Q: What does r2SCAN+rVV10 give for Hf(NMe2)4 adsorbed on GaN(10-10), with one OH on each top Ga and one H on each top N (coverage 1.01 per nm², intact) (remark: at best metastable, as a reacted form is lower in r2SCAN+rVV10)?
A: The net Bader charge on the adsorbate is 0.05 e and the vacuum level shift on adsorption is 0.16 eV.

Q: What does PBE0-D4//rev-vdW-DF2 give for the sublimation of CdI2 (layered structure, space group P3m1, 10 formula units per primitive cell) (remark: the same calculation in rev-vdW-DF2 missed its lab check on differences between like compounds)?
A: The static sublimation energy (no vibrations) is 161.4 kJ/mol, the sublimation enthalpy at 298 K (estimated as the static energy minus 2RT) is 156.5 kJ/mol and the D4 dispersion part of the static sublimation energy is 88.1 kJ/mol.

Q: What does HSE06 on r2SCAN geometries give for an In atom (bonded to 5 O; to 4 O without the defect; 3.85 Å from the defect) at interstitial H (charge -1; as a hydroxyl; nearest metals Ga at 2.4 Å, Ga at 2.5 Å, In at 2.5 Å, Ga at 3.3 Å and Ga at 3.5 Å) in amorphous mixed oxide of indium, gallium and zinc in the atomic proportions 1:4:1 (remark: such values missed their lab check, which had only other elements; a learned potential made the glass; the structure isn't a minimum in HSE06; metals trap two of the electrons, and in HSE06 such forms are almost never as stable as charge +1; includes a lasting rearrangement of the glass)?
A: The quadrupole coupling C_Q of ¹¹⁵In is -267 MHz.

Q: What does r2SCAN+rVV10 give for the etch step *RuBr + *Br → RuBr2(g) (the Ru is an adatom, and takes Br from the terrace) on RuAl(110) surface carrying 1.0 Br atoms per nm² on its terrace (1.00 nm² cell) (remark: not checked against measurements; its electronic state is in doubt; r2SCAN+rVV10's magnetism here may be an artefact)?
A: The reaction energy (to the adsorbed products, before desorption) is 0.22 eV.

Q: What does LC-ωPBE-D3(BJ)/SMD//B3LYP-D4 with no outer waters give for the reaction [Pd(C2H8N2)(H2O)2]²⁺ + C2H8N2 ⇌ [Pd(C2H8N2)2]²⁺ + 2 H2O in aqueous solution (ligand, in any protonation state: ethylenediamine) (remark: the same calculation in ωB97M-V/SMD missed its lab check; the method's mean absolute error on like measurements is 10.4 log units)?
A: The log10 of the binding constant at 25 °C is 27.1.

Task: estimate the transition-state theory on PBE0-D3(BJ) on r2SCAN+rVV10 geometries result for one H2 molecule in amorphous Ta3N5 (remark: not checked against measurements; a learned potential made the glass; for the intact gas, which may also react with the glass; may be too low, as a cell with no path isn't counted; uncertain by an order of magnitude or more; a real film may be far more permeable).
Answer: log10 of the permeability in mol/(m s Pa) (dilute gas, 25 °C, median over 2 cells) -41.8, log10 of the permeability in mol/(m s Pa) (dilute gas, 200 °C, median over 2 cells) -31.4 and log10 of the permeability in mol/(m s Pa) (dilute gas, 400 °C, median over 2 cells) -26.2

Task: estimate the RPBE//r2SCAN+rVV10 result for the reaction H2S(g) → S(surface) + H2(g) on clean Rh(111) surface after uptake of 1.3 S atoms/nm² (0.75 nm² cell) (remark: r2SCAN+rVV10 missed its lab check; r2SCAN+rVV10's magnetism here may be an artefact).
Answer: mean reaction energy (from zero up to this coverage) -1.84 eV

Task: estimate the PBEsol at r2SCAN's lattice result for the complex formed by arsenic on the boron site and carbon replacing arsenic in cubic boron arsenide (charge -1, C3v symmetry, local vibrational mode: the 3rd highest of 4, in a phonon gap) (remark: its lab check passed, but had no case like this; the cell may be too small; may depend on the cell's size and k-points).
Answer: harmonic wavenumber 421 cm-1

Task: estimate the DFT (r2SCAN) result for the complex formed by beryllium replacing boron and beryllium replacing boron in cubic boron nitride (F-43m) (in its lowest form at each charge) (remark: not checked against measurements).
Answer: relaxation volume (charge -1, Fermi level at the valence band top) 5.4 Å³, relaxation volume (charge -1, Fermi level at the conduction band bottom) 4.9 Å³, slope of the formation energy with tensile biaxial strain in the (001) plane (charge -1, Fermi level at the valence band top, minimum over orientations) -241 meV/%, slope of the formation energy with tensile biaxial strain in the (001) plane (charge -1, Fermi level at the valence band top, maximum over orientations) -144 meV/%, slope of the formation energy with tensile strain under uniaxial stress along [110] (charge -1, Fermi level at the valence band top, minimum over orientations) -121 meV/% and slope of the formation energy with tensile strain under uniaxial stress along [110] (charge -1, Fermi level at the valence band top, maximum over orientations) -24 meV/%

Task: estimate the DFT (r2SCAN) result for the complex formed by fluorine replacing oxygen and a silicon vacancy in orthorhombic disilicon dinitride oxide (Cmc2_1) (charge -2, C1 symmetry, atom: the defect's F, with 1 Si as neighbours).
Answer: on-site force constant (stiffest axis, with all other atoms held) 36.3 eV/Å², on-site force constant (middle axis, with all other atoms held) 3.73 eV/Å² and on-site force constant (softest axis, with all other atoms held) 2.71 eV/Å²

Task: estimate the DFT (r2SCAN) result for the complex formed by magnesium replacing silicon and oxygen replacing carbon in 4H-silicon carbide (P6_3mc) (4H polytype, charge -1, Cs symmetry).
Answer: mean distance from O to 2 Si neighbours (for the defect's O) 1.755 Å and net spin moment 1 μB

Task: estimate the DFT (r2SCAN) result for the Si→C substitution at the coincident-site-lattice interface of C54 TiSi2(001) and TaN(0001) (WC type, Ta-terminated) (one solute atom per 1.38 nm², matched at 7:19 surface cells, rotated by 4.2°, TaN strained by -1.2% and -1.8%, with a the shortest axis and c the longest) (remark: not checked against measurements; an idealized interface, with no sites tried inside the TaN; the host has moments that may be an artifact).
Answer: segregation energy from its most stable form, off the lattice sites beside an empty Si site, in bulk TiSi2 (negative if bound) (most stable site) -2.12 eV

Q: What does PBE0-D3(BJ)/SMD//B3LYP-D4 give for the aqueous cleavage of the Ge-Ge bond of Ge(OGeH3)2(GeH3)-GeH3 (a cluster model of germanium under its native oxide) by water (3 further explicit waters, in pure water, associative path) (remark: this method missed its lab check)?
A: The Gibbs energy of the reactant complex relative to the separated reactants (25 °C) is 10.5 kJ/mol, the Gibbs energy of the first intermediate relative to the separated reactants (adduct, 25 °C) is 97.5 kJ/mol, the Gibbs energy of the second transition state relative to the separated reactants (Ge-Ge breaks, 25 °C) is 133.5 kJ/mol, the Gibbs energy of the second intermediate relative to the separated reactants (with the bond broken and a new group on the center, 25 °C) is 120.9 kJ/mol and the Gibbs energy of the product complex relative to the separated reactants (25 °C) is 9.4 kJ/mol.

Q: What does a mean-field microkinetic model on optB88-vdW//rev-vdW-DF2 (worse than guessing on published processes) give for thermal ALD of Mo5Si3 on Si-terminated Mo5Si3(110) from MoO2Cl2, then Si2Cl6, then H2 (doses: 10 Pa for 2 s then 100 Pa for 10 s then 100 Pa for 10 s, with 5 s purges) (remark: this model missed its lab check; saturation is unsure, as dense layers rebuild the surface; no growth of Mo5Si3, with solid SiO2 favoured; that may be false, as this functional puts deposition too far uphill)?
A: The net Mo growth per cycle (100 °C) is 0.00 atoms/nm², the net Si growth per cycle (100 °C) is 0.00 atoms/nm², the net Mo growth per cycle (200 °C) is 0.00 atoms/nm², the net Si growth per cycle (200 °C) is 0.00 atoms/nm², the net Mo growth per cycle (300 °C) is 0.00 atoms/nm² and the net Si growth per cycle (300 °C) is 0.00 atoms/nm².

Q: What does DFT (r2SCAN) give for an O atom (neighbours Ga at 1.82 Å (which has 4 O), In at 2.11 Å (5 O), In at 2.12 Å (4 O); 2.46 Å from the defect) at an O vacancy with one H 3.0 Å away (charge 0; as H on metal; the missing O was bonded to 1 In, 1 Ga and 1 Zn; the metals nearest to the vacant site are Zn at 1.7 Å, In at 2.1 Å, Ga at 2.5 Å, Zn at 3.2 Å and Zn at 3.5 Å) in a-InGaZnO4 obtained at a quenching rate of 270 K ps⁻¹ (remark: not checked against measurements; a learned potential made the glass; this form is never the stable one in HSE06)?
A: The isotropic ¹⁷O hyperfine coupling is -38.7 MHz, the principal ¹⁷O hyperfine value (smallest in size) is -28.1 MHz, the principal ¹⁷O hyperfine value (middle in size) is -28.2 MHz and the principal ¹⁷O hyperfine value (largest in size) is -59.8 MHz.

Task: estimate the r2SCAN on r2SCAN+rVV10 geometries result for a free-standing (100) film of 8 cation layers cut from tetragonal (P42/nmc) Hf0.5Zr0.5O2 (indexed on a 3.6 × 3.6 × 5.2 Å cell, Hf and Zr in alternate planes, with 1 NH3 taken up on each face per 37 Å² cell) (remark: not checked against measurements; it may have no barrier to the lower form; only metastable).
Answer: surface energy (mean of both faces, relative to the crystal and free NH3 at 0 K) 0.99 J/m² and energy relative to the bulk monoclinic (P21/c) phase and free NH3 at 0 K 400.1 meV per cation

Q: What does RPBE//r2SCAN+rVV10 give for the clean Cu(100) surface after uptake of 7.9 S atoms/nm² (1.01 nm² cell) (remark: r2SCAN+rVV10 missed its lab check on level shifts)?
A: The work function is 5.52 eV and the change in work function from the unmodified surface is 1.18 eV.

Q: What does r2SCAN ΔSCF on r2SCAN+rVV10 geometries give for a surface Si atom (bonded to 4 Ni and Si, and to In of the adsorbate; level with the adsorbate-free surface's top heavy atom) beside intact adsorbed InCl3 on pristine (010) facet of Pnma NiSi (smallest lattice constant b) (coverage 0.89 per nm²) (remark: its lab check passed, but had no case like this; the thin slab distorts; the surface is metastable, as it has a lower form; partly dissociated, with a bond stretched by over 18%; at best metastable, as a reacted form is lower)?
A: The core-level Si 2p3/2 binding energy (from the Fermi level, calibrated to one measured line) is 99.36 eV, the core-level Si 2p3/2 binding-energy shift (relative to the substrate's own line) is -0.20 eV, the initial-state part of the Si 2p3/2 shift (relative to the substrate's own line) is -0.09 eV and the final-state (screening) part of the Si 2p3/2 shift (relative to the substrate's own line) is -0.11 eV.

Q: What does PBEsol on r2SCAN geometries give for substitutional Au on the Ti site in amorphous Ti35Al15N50 (mean over sites) (remark: not checked against measurements; a learned potential made the glass)?
A: The substitution energy (against bulk Au and bulk Ti) is 4.10 eV.

Q: What does DFT (r2SCAN) give for an O atom (bonded to 1 In and 2 Ga at 1.85 to 2.07 Å) in amorphous In-Ga oxide (In:Ga = 1:1) (defect-free, quenched sample 6) (remark: such values missed their lab check; a learned potential made the glass)?
A: The quadrupole coupling C_Q of ¹⁷O is 4.65 MHz and the field-gradient asymmetry η is 0.28.

Q: What does HSE06 on r2SCAN geometries give for Zn2SnO4 (P4122) with Ce on 12.5% of the Zn sites (3.1×10²¹ cm⁻³) (periodic array of neutral dopants, site beside 4 O, at the undoped r2SCAN lattice, no spin-orbit coupling) (remark: not checked against measurements; unreliable, as the coarse k-mesh may polarize the carriers falsely)?
A: The spin splitting of the valence band edge (minority minus majority) is 0.002 eV and the spin splitting of the conduction band edge (minority minus majority) is 0.026 eV.

Q: What does PBE0-D3(BJ)//ωB97X-D3(BJ) give for gaseous PtHMe(cod) (name: (1,5-cyclooctadiene)hydrido(methyl)platinum) (remark: not checked against measurements)?
A: The vertical ionization energy is 7.85 eV and the adiabatic ionization energy is 7.67 eV.

Task: estimate the LC-ωPBE-D3(BJ)/SMD//B3LYP-D4 result for the aqueous oxidation of the Si-Si bond of SiH(OSiH3)2-SiH3 (a cluster model of silicon's native oxide) by peracetic acid with HF (3 further explicit waters, etchant at 1 mol/L, its parts already together, multistep oxidation) (remark: this method missed its lab check).
Answer: Gibbs energy of the reactant complex relative to the separated reactants (25 °C) 28.7 kJ/mol, Gibbs energy of the first transition state relative to the separated reactants (Si-O forms and 3 H transfers, 25 °C) 69.7 kJ/mol, Gibbs energy of the intermediate relative to the separated reactants (adduct, 25 °C) 64.7 kJ/mol, Gibbs energy of the second transition state relative to the separated reactants (Si-O forms, Si-Si breaks, O-O breaks and H transfer, 25 °C) 109.9 kJ/mol and Gibbs energy of the product complex relative to the separated reactants (25 °C) -526.5 kJ/mol

Task: estimate the hybrid DFT (HSE06) result for NO_S in free-standing monolayer 1T-HfS2 (remark: a lower bound, as the guest's own compounds aren't counted; not checked against measurements).
Answer: formation energy when neutral (Hf-rich, with N from N2 gas and O from O2 gas) -3.05 eV and formation energy when neutral (S-rich, with N from N2 gas and O from O2 gas) -0.39 eV

Task: estimate the LAK on r2SCAN geometries result for an O atom (of a hydroxyl; neighbours Ga at 1.88 Å (which has 4 O), In at 2.15 Å (6 O); H at 0.975 Å; 0.98 Å from the defect) at interstitial H (charge +1; as a hydroxyl; nearest metals Ga at 2.4 Å, Ga at 2.6 Å, In at 2.7 Å, Ga at 2.8 Å and Ga at 3.0 Å) in amorphous In-Ga-Zn oxide (In:Ga:Zn = 2:3:1) (remark: such values missed their lab check; a learned potential made the glass; the sign means little, as η is near 1).
Answer: quadrupole coupling C_Q of ¹⁷O 6.19 MHz and field-gradient asymmetry η 0.98

Q: What does r2SCAN+rVV10//rev-vdW-DF2 give for the fragmentation of adsorbed Ir(C2H4) into one Ir adatom and adsorbed C2H4 on Ir(111) already carrying 5.8 N adatoms per square nanometer (1.03 nm² cell) (remark: this method puts whole depositions too far uphill)?
A: The reaction energy (each species adsorbed separately) is 0.55 eV.

Task: estimate the DD-r2SCAN result for the complex formed by substitutional selenium and substitutional tellurium in silicon (net spin 1 μB at charge +1 and 0 μB at charge 0) (remark: depends on the cell's size; such values missed their lab check).
Answer: emission width at 0 K (electron capture at charge +1) 0.03 eV and emission width at 0 K (hole capture at charge 0) 0.04 eV

Task: estimate the LAK on r2SCAN geometries result for a Ga atom (neighbours O at 1.83, 1.85 and 1.87 Å; H at 1.52 Å; nearest metal Ga at 2.83 Å; 1.52 Å from the defect) at an O vacancy holding two H (charge 0; as two H on metals; the missing O was bonded to 3 Ga; nearest metals Ga at 1.9 Å, Ga at 1.9 Å, Ga at 2.1 Å, Ga at 3.1 Å and Ga at 3.6 Å) in amorphous ternary oxide containing indium and gallium in a mole ratio of 1 to 5 (remark: such values missed their lab check; a learned potential made the glass).
Answer: quadrupole coupling C_Q of ⁷¹Ga -30.6 MHz and field-gradient asymmetry η 0.68

Q: What does r2SCAN with half a core hole give for an O atom (neighbours Ga at 1.81 Å (which has 4 O), Zn at 1.89 Å (4 O), Zn at 1.90 Å (4 O)) in amorphous ternary oxide containing gallium and zinc in a mole ratio of 1 to 1 (defect-free, quenched sample 3, 1 eV broadening, energy scale calibrated to ZnO's measured peak) (remark: such values missed their lab check; a learned potential made the glass)?
A: The onset of the O K-edge absorption (where the cross-section reaches 0.25 Mb) is 532.44 eV, the centroid of the O K-edge absorption (over 528 to 548 eV) is 539.03 eV, the peak energy of the O K-edge absorption (1st of 2 peaks) is 536.8 eV and the peak energy of the O K-edge absorption (2nd of 2 peaks) is 540.1 eV.

Q: What does HSE06 on r2SCAN+rVV10 geometries give for a CuGaP2Se6 monolayer isostructural with monolayer CuInP2S6 (uniform polarization reversal at fixed lattice) (remark: not checked against measurements; not at this method's own saddle)?
A: The switching barrier is 93.94 meV per 10-atom cell.

Q: What does hybrid DFT (HSE06) give for arsenic replacing aluminum in aluminum nitride (net spin 1 μB at charge -3 and 0 μB at charge -4) (remark: one charge is never the lowest (negative U); an unsure charge correction; such values missed their lab check)?
A: The emission width at 0 K (hole capture at charge -4) is 0.50 eV.

Task: estimate the DFT (r2SCAN) result for an O atom (neighbours Ga at 1.83 Å (which has 5 O), Ga at 1.92 Å (4 O), Zn at 1.99 Å (5 O); 2.48 Å from the defect) at interstitial H (charge -1; as H on metal; nearest metals Ga at 1.7 Å, Ga at 1.8 Å, Zn at 2.7 Å, Zn at 3.0 Å and Ga at 3.1 Å) in amorphous ternary oxide containing gallium and zinc in a mole ratio of 2 to 1 (remark: such values missed their lab check; a learned potential made the glass; usually not the lowest form at this charge).
Answer: quadrupole coupling C_Q of ¹⁷O 4.74 MHz and field-gradient asymmetry η 0.29